Calculated properties

According to r²SCAN+rVV10, Re(0001) on TiC(001) (rock salt structure) has a W_sep of 3.80 J m⁻², an adhesion work (no more than twice the surface energy of the metal) of 3.80 J m⁻², a wetting angle of 79.3 degrees and an equilibrium interface separation deq of 1.64 Å.

According to r²SCAN+rVV10, Fm-3m RbCl(100) on Pnnm FeSe2(010) has a W_sep of 0.264 J m⁻², a minimum atom–atom distance between film and substrate of 3.36 Å and an interface dipole Δ of -0.725 eV.

According to r²SCAN+rVV10, a B6O (01-12)/rhombohedral Ga2O3 (01-12) stack has a W_sep of 3.30 J m⁻², a minimum atom–atom distance between film and substrate of 1.45 Å and an interface dipole Δ of 2.13 eV.

According to r²SCAN+rVV10, a Ba2PdF6 (100)/PrOCl (001) stack has a W_sep of 1.02 J m⁻², a minimum atom–atom distance between film and substrate of 2.41 Å and an interface dipole Δ of -1.44 eV.

According to r²SCAN+rVV10, a Co2MnSi (110)/GdGaO3 (001) stack (remark: this method failed a lab check: work of separation) has a W_sep of 1.78 J m⁻².

According to r²SCAN+rVV10, a PtIn2 (111)/MgTe (10-10) stack (remark: this method failed a lab check: work of separation) has a W_sep of 0.841 J m⁻².

At the r²SCAN+rVV10 level, bilayer LiOH shows a work of separation W_sep of 0.303 J m⁻², an interfacial shear stiffness of 6.02 GPa/nm and a spacing between the closest atomic planes of the two layers of 0.581 Å.

At the r²SCAN+rVV10 level, a CaS (100)/Sb2S3 (100) stack shows a W_sep of 0.278 J m⁻², a minimum atom–atom distance between film and substrate of 3.08 Å and an interface dipole Δ of -0.0620 eV.

According to r²SCAN+rVV10, P-3m1 CaI2(0001) on P63mc CdSe(0001)A has a W_sep of 0.250 J m⁻², a minimum atom–atom distance between film and substrate of 3.44 Å and an interface dipole Δ of -0.510 eV.

At the r²SCAN+rVV10 level, Fm-3m SrCl2(111) on R-3 CaPtF6(01-12) shows a W_sep of 0.497 J m⁻², a minimum atom–atom distance between film and substrate of 2.49 Å and an interface dipole Δ of -0.0905 eV.

According to r²SCAN+rVV10, a W2C (010)/Mo2C (010) stack, fit 3 has a W_sep of 7.58 J m⁻², a minimum atom–atom distance between film and substrate of 2.10 Å and an interfacial contact potential of 0.318 eV.

According to r²SCAN+rVV10, a HfC (100)/cubic ZnS (110) stack, fit 2 (remark: this method failed a lab check: work of separation) has a W_sep of 0.843 J m⁻².

At the r²SCAN+rVV10 level, a bcc W (110)/Os (10-10) stack shows a W_sep of 6.37 J m⁻², a minimum atom–atom distance between film and substrate of 2.42 Å and an interfacial contact potential of -0.0919 eV.

At the r²SCAN+rVV10 level, a Mg (0001)/Hf (0001) stack shows a W_sep of 2.71 J m⁻², a minimum atom–atom distance between film and substrate of 3.18 Å and an interfacial contact potential of -0.746 eV.

According to r²SCAN+rVV10, a Ti2AlN (0001)/ZnSnO3 (11-20) stack (remark: this method failed a lab check: work of separation) has a W_sep of 5.24 J m⁻².

According to r²SCAN+rVV10, a RbCaF3 (100)/SrTiO3 (100) stack has a W_sep of 1.13 J m⁻², a minimum atom–atom distance between film and substrate of 2.02 Å and an interface dipole Δ of -1.72 eV.

According to r²SCAN+rVV10, a 1T'-MoTe2 (001)/Cs2ZrCl6 (111) stack (remark: this method failed a lab check: work of separation) has a W_sep of 0.252 J m⁻².

According to r²SCAN+rVV10, a β-W (100)/MgS (100) stack (remark: this method failed a lab check: work of separation) has a W_sep of 2.17 J m⁻².

According to r²SCAN+rVV10, a cubic TaN (100)/hexagonal BN (0001) stack (remark: this method failed a lab check: work of separation) has a W_sep of 0.528 J m⁻².

According to r²SCAN+rVV10, a MgTiO3 (01-12)/TeO3 (01-12) stack, fit 3 has a W_sep of 3.00 J m⁻², a minimum atom–atom distance between film and substrate of 1.90 Å and an interface dipole Δ of -2.73 eV.

At the r²SCAN+rVV10 level, Pm-3m KMgF3(100) on I4/mmm SrO2(001) shows a W_sep of 0.470 J m⁻², a minimum atom–atom distance between film and substrate of 2.39 Å and an interface dipole Δ of 0.352 eV.

According to r²SCAN+rVV10, a MgI2 (0001)/Bi2GeTe4 (0001) stack has a W_sep of 0.222 J m⁻², a minimum atom–atom distance between film and substrate of 4.19 Å and an interface dipole Δ of -0.172 eV.

At the r²SCAN+rVV10 level, Imma Zn2SnO4(001) [spinel (100)] on Fm-3m PbS(100) shows a W_sep of 1.24 J m⁻², a minimum atom–atom distance between film and substrate of 2.31 Å and an interface dipole Δ of 0.267 eV.

According to r²SCAN+rVV10, Fm-3m Pt(111) on I4/mcm W5Si3(110) has a W_sep of 5.28 J m⁻², a minimum atom–atom distance between film and substrate of 2.43 Å and an interfacial contact potential of 1.15 eV.